Calculated properties

Mg₅ZnS₂Te₄ (space group P3m1, No. 156) / PET-OMAD-S (machine-learned potential) / volume 28.6 Å³/atom
CsRbThBaS₄ (space group P2/m, No. 10) / HSE06 hybrid DFT / lowest optical phonon at the zone centre (negative if imaginary) 43.70 cm⁻¹
HgMg3Te4 (space group Amm2) / TM / volume 33.5 Å³/atom
CdHg₂ZnTe₂S₂ (space group Amm2, No. 38) / HISS / volume 28.2 Å³/atom